| Formula | Case | Functional | Remark | Result |
|---|---|---|---|---|
| methylated a-SiO2 representing SiOCH, with surface densities of 2.8 nm⁻² for Si-CH3 and 1.4 nm⁻² for OH | butyltrihydroxysilane adsorbed, lateral cell area 1.45 nm², under 10 Pa of gas | transition-state theory on HSE06-D3(BJ)//r²SCAN+rVV10 | not checked against measurements; one patch of a glass that a learned potential made; the slab may have a lower form | log10 of the equilibrium site occupancy (fraction of sites) by the intact molecule at 250 °C, neglecting reactions -4.7 |
| clean W(110) | tetrakis(tert-butoxo)hafnium adsorbed on a full inhibitor layer of acetic acid (bound by AcOH → C2H3O2* + ½ H2; 7.4 per nm²), lateral cell area 1.48 nm², under 10 Pa of gas | transition-state theory on rev-vdW-DF2//r²SCAN+rVV10 | not checked against measurements; with estimated vibrations | log10 of the equilibrium site occupancy (fraction of sites) by the intact molecule at 250 °C, neglecting reactions -11.9 |
| a-Si3N4 slab terminated by NH2 (4.3 nm⁻²) and NH (4.3 nm⁻²) | MoO2Cl2 adsorbed on a full inhibitor layer of benzenethiol (bound by PhSH + NH2* → C6H5S* + NH3; 3.4 per nm²), less one molecule per cell,, lateral cell area 1.16 nm², under 10 Pa of gas | transition-state theory on r²SCAN+rVV10 | not checked against measurements; one patch of a glass that a learned potential made; the slab has a lower form; with estimated vibrations | log10 of the equilibrium site occupancy (fraction of sites) by the intact molecule at 400 °C, neglecting reactions -5.1 |